Calculated properties

HSE06 hybrid DFT run on monoclinic HfO2 [P21/c], F on O's site next to Lu on Hf's site, on the O site with 3 Hf neighbours at a mean 2.08 Å, net spin 1 μB at charge +1 and 0 μB at charge 0 (remark: the host also self-traps holes; from an extrapolated curve; such barriers missed their lab check, and real ones can be far lower) finished: classical hole-capture energy barrier from the crossing of the configuration-coordinate curves, initial charge 0 = 0.16 eV, hole capture barrier from Marcus theory (initial charge state 0) = 0.18 eV
DD-PBE0 on HSE06 geometries run on w-aluminum nitride, germanium-beryllium pair (Ge_Al–Be_Al), charge +1, spin 1/2, about C1 symmetry finished: sum of Al atomic spin populations = 0.01 electrons, sum of Be atomic spin populations = 0.01 electrons, sum of Ge atomic spin populations = 0.00 electrons, sum of N atomic spin populations = 0.99 electrons
HSE06 hybrid DFT run on α-quartz SiO2 [P3221], B on Si's site next to interstitial Na, charge -1, spin 1/2, about C1 symmetry, nucleus: O with 2 Si at 1.61 to 1.71 Å, 1.71 Å from the atom with the most spin (remark: this charge is never the stable one) finished: atomic p spin population ρ_p (PAW sphere) = 0.099 electrons
r²SCAN on HSE06 geometries run on HfZrO4 [Pc], Sc on Hf's site next to Ta on Hf's site, polar orthorhombic phase, Hf and Zr in alternate (001) planes, charge +1, spin 1/2, about C1 symmetry, nucleus: Ta with 7 O at 1.92 to 2.24 Å, part of the defect, 4.35 Å from the atom with the most spin finished: net unpaired spin inside the atomic Voronoi polyhedron = 0.000 electrons
r²SCAN+rVV10 run on a shorted capacitor of polar (Pca21) HfO2 (001) between W(110) electrodes, 8 cation planes thick, bcc W strained to fit the film, abrupt single-domain model, polarization counted from cubic fluorite, with 1/2 O added and 1/2 H added for each outermost cation at its top interface, polarized toward the top interface, planes counted from the interface that the polarization points away from (remark: not checked against measurements) finished: out-of-plane polar off-centering of cations relative to anions in cation plane 2 = 0.28 angstrom, out-of-plane polar off-centering of cations relative to anions in cation plane 3 = 0.29 angstrom, out-of-plane polar off-centering of cations relative to anions in cation plane 4 = 0.30 angstrom, out-of-plane polar off-centering of cations relative to anions in cation plane 5 = 0.30 angstrom, out-of-plane polar off-centering of cations relative to anions in cation plane 6 = 0.30 angstrom, out-of-plane polar off-centering of cations relative to anions in cation plane 7 = 0.30 angstrom
optB88-vdW//rev-vdW-DF2 run on CH3N(CH)CH2 adspecies on the Al termination of Ni2Al3(10-11) (remark: the same calculation in rev-vdW-DF2 missed its lab check) finished: formation energy relative to CH4(g), NH3(g) and H2(g) = 1.94 eV
RPBE at r²SCAN's lattice run on monoclinic ZrO2 [P21/c], Nb on Zr's site next to interstitial H, charge +1, C1 symmetry, local vibrational mode: the 2nd highest of 2, a bend or wag of H across its bond to O finished: harmonic vibrational wavenumber = 919 cm-1
rev-vdW-DF2 run on clean (0001) surface of ruthenium, band of the antisymmetric deformation of CH3 bonded to C (the higher in wavenumber of 2 such; 3 modes per cell) at the reacting site after the step AlMe2(OiPr) → AlMe(OiPr)* + Me*, 1.0 nm² cell (remark: such values missed their lab check in r2SCAN+rVV10; the product may have lower forms) finished: intensity-weighted ⟨ν̃_harm⟩ = 1422 cm-1